crystal  space group  system  functional  result
(11-20)-oriented Cu₃Al surface  P3m1  film 4.0 angstroms in thickness  r²SCAN+D4  surface formation energy 1.85 J/m2
ε-iron monosilicide  -  Mo_Si, 1/16 substitution  PBEsol+DMFT  maximum long-time d-shell magnetic moment in the paramagnetic phase 0.904 μ_B; largest instantaneous d-shell magnetic moment 1.910 μ_B